Calculated properties

adsorbed MoOCl4 on Mo(321) with preadsorbed NH at 10.8 per nm², surface cell area 1.11 nm²
functional: rev-vdW-DF2
remark: the layer rearranges into a higher form than its reference, and a lower one may exist; a pose with a barely broken bond is lower; an adsorbed state may be short-lived
shortest adsorbate-surface Mo-Mo bond length: 2.62 angstrom
d_min(Cl–Mo), adsorbate Cl to surface Mo: 2.50 angstrom
d_min(O–Mo), adsorbate O to surface Mo: 2.06 angstrom
longest molybdenum-chlorine bond length in the adsorbate: 2.69 angstrom
intra-adsorbate Mo–O bond length: 2.03 angstrom